First-principles data

(01-12)-oriented TaW2 surface [#164]
functional: DFT (r2SCAN)
workfunction: 4.28 eV

KHf2N3 [I4/mmm]
functional: r²SCAN, with the LDA for the positron
remark: may be too short
bulk positron lifetime: 161 ps

HfTaSi [#139]
functional: DFT (r2SCAN)
computed E_gap: 0.00 eV

Mn4VN5 [#139], neutral N vacancy
functional: DFT (r2SCAN)
vacancy-induced change in total magnetic moment: 0.28 μ_B